1. InAlPAs (R3m), -1% biaxial strain in the (0001) plane: PET-MAD-S 1.6 (machine-learned potential) strain energy per atom 2.124 meV atom⁻¹, average in-plane normal stress (+ tensile, − compressive) -1.437 GPa
2. wurtzite GaAs, biaxial ε∥ = -1.5%, (11-20) plane: MS1 strain energy per atom 4.029 meV atom⁻¹, average in-plane normal stress (+ tensile, − compressive) -1.991 GPa
3. NiPt (R-3m, no. 166), ε_biax = +1% in the (11-20) plane, all other strains zero: SevenNet-l3i5 (machine-learned potential) strain energy per atom 4.407 meV atom⁻¹, average in-plane normal stress (+ tensile, − compressive) 5.038 GPa
4. InSbS3 (Cmc21, no. 36), uniaxial strain ε = -1.2% along [010]: r2SCAN+D3(BJ)-ATM strain energy per atom 0.391 meV atom⁻¹, σ (uniaxial, tension positive) -0.449 GPa
5. Ag2BaSiSe4 (I-42m, no. 121), biaxial ε∥ = +1.5%, (001) plane: PET-OMAD-S (machine-learned potential) strain energy per atom 2.681 meV atom⁻¹, average in-plane normal stress (+ tensile, − compressive) 1.157 GPa
6. Zn6S3Se2Te (P3m1, no. 156), biaxial ε∥ = +1.5%, (0001) plane: SevenNet-l3i5+D3(BJ) (machine-learned potential) strain energy per atom 3.357 meV atom⁻¹, average in-plane normal stress (+ tensile, − compressive) 1.597 GPa
7. HfSc2MgN4 (P2/m, no. 10), uniaxial strain ε = +1% along [100]: r²SCAN strain energy per atom 1.388 meV atom⁻¹, σ (uniaxial, tension positive) 3.921 GPa
8. Tl2HSeBr (P21/m, no. 11), biaxial ε∥ = -1.2%, (001) plane: r²SCAN strain energy per atom 0.505 meV atom⁻¹, average in-plane normal stress (+ tensile, − compressive) -0.247 GPa
9. Al3P2Sb (I-4m2), -2% biaxial strain in the (001) plane: r²SCAN strain energy per atom 7.224 meV atom⁻¹, average in-plane normal stress (+ tensile, − compressive) -2.548 GPa
10. bromellite (BeO), biaxial ε∥ = -0.75%, (11-20) plane: r²SCAN strain energy per atom 1.410 meV atom⁻¹, average in-plane normal stress (+ tensile, − compressive) -3.895 GPa
11. Cu2SrO2 (I41/amd, no. 141), uniaxial strain ε = -2% along [001]: optB86b-vdW strain energy per atom 2.666 meV atom⁻¹, σ (uniaxial, tension positive) -2.932 GPa
12. InN (F-43m), +1% uniaxial strain along [110]: r²SCAN strain energy per atom 0.665 meV atom⁻¹, σ (uniaxial, tension positive) 1.460 GPa